Formula  Space group  System  Functional  Remark  Result
scandium rhodium silicide ScRh₃Si₇  R3̄c  -  r2SCAN+D3(BJ)  -  density of states within about 0.4 eV of the Fermi level 0.192 states/eV per atom
In2Au4SbBi  I4/mmm  neutral Au-on-Sb antisite, 32-atom cell  r²SCAN  -  mean outward shift of the defect site's first shell of neighbours -0.051 Å; largest shift of a host atom 0.056 Å
Pt₂Cu intermetallic  -  slab cut parallel to the (0001) plane, thickness ≈ 13 Å, Au substituted for the outermost Pt  LDA (VWN)  -  density of states within about 0.2 eV of the Fermi level 0.572 states/eV per atom
platinum germanide Pt₈Ge  I4/mmm  -  vdW-DF3-opt2  doubtful: it includes the strain energy of another functional's geometry  energy of formation -0.09 eV per atom